Formula; Symmetry; Theory; Result
La₃Ni₈In; R3m; r2SCAN; "interband part of Im ε(ω) at a photon energy of 0.5 eV 66; interband part of Im ε(ω) at a photon energy of 0.75 eV 45; interband part of Im ε(ω) at a photon energy of 1 eV 49; interband part of Im ε(ω) at a photon energy of 1.25 eV 40; interband part of Im ε(ω) at a photon energy of 1.5 eV 27; interband part of Im ε(ω) at a photon energy of 2 eV 26"
ScRhB₄; Cmmm; r2SCAN; "interband part of Im ε(ω) at a photon energy of 3 eV 15; interband part of Im ε(ω) at a photon energy of 5 eV 7.9"